We ran vdW-DF on SnPtS2Se2 in P2/m and found that its theoretical bandgap energy is 0.79 eV. We ran DFT (PBEsol) on Na2LiTlTe3 in P4/mmm and found that its formation enthalpy is -0.50 eV atom⁻¹. We ran DFT (PBE) on a (001)-oriented surface of rock-salt aluminum arsenide (8.0 Å slab) and found that its specific surface energy is 0.47 J/m^2. When a (001)-oriented surface of CrFe2 in Fmmm, No. 69 (11.8 Å slab) is calculated with DFT (PBEsol) (remark: not the ground state), the vacuum work function is 4.83 eV. We ran r2SCAN meta-GGA on a (100)-oriented surface of Mg5ZnO6 in C2/m, No. 12 (19.0 Å slab) and found that its specific surface energy is 1.08 J/m^2. We ran MACE-MPA-0 (machine-learned potential) on a (10-10)-oriented surface of AuAg in R-3m, No. 166 (6.8 Å slab) and found that its specific surface energy is 0.77 J/m^2. We ran PBE+D3(BJ) on MgPb3I8 in P2/m, No. 10 and found that its average volume per atom is 39.8 Å3/atom. We ran revTPSS on a freestanding sheet of platinum disulfide and found that its theoretical max. energy gap near E_F is 1.899 eV and its theoretical HOMO-LUMO gap is 1.899 eV. We ran DFT-LDA on Sc2TiSiO7 in Cm (remark: doubtful) and found that its hole effective mass (harmonic mean over directions) is 4.250 m_e. When a (100)-oriented surface of In5As4Sb in I-4m2, No. 119 (8.8 Å slab) is calculated with DFT (PBEsol), the mean NN distance is 2.643 Å, the film thickness (nucleus to nucleus) is 7.310 Å and the separation of the closest pair of atoms is 2.607 Å. We ran DFT (PBEsol) on a neutral C vacancy (next to 1 Hf and 5 Ta) in HfTaCN in P1 (24-atom cell, from the pure elements) and found that its defect formation energy is 1.72 eV. We ran HSE06@PBE on a (100)-oriented surface of SiGe in Pmma, No. 51 (11.9 Å thick hydrogen-passivated film) and found that its theoretical bandgap energy is 1.56 eV. In the lab, Si0.5Ge0.5 (alloy, amorphous) shows an optical gap of 1.43 eV (film, hydrogenated a-Si,Ge:H, about 50 at.% Ge, magnetron sputtered, Tauc plot).